Calculated properties

Q: What does B1WC give for Na2AgPS4 (I-4)?
A: The calculated band gap is 2.83 eV.

Task: estimate the PBEsol result for cubic Zr$_6$GeSb (Pm$\bar{3}$).
Answer: calculated band gap 0.00 eV

Q: What does HSE06+D3(BJ) give for orthorhombic GeI$_3$F (Pnma) (4.5 GPa)?
A: The calculated band gap is 2.50 eV.

Task: estimate the HSE12s result for tetragonal Ca$_2$Au$_2$STeF$_2$ (P4mm).
Answer: calculated band gap 0.81 eV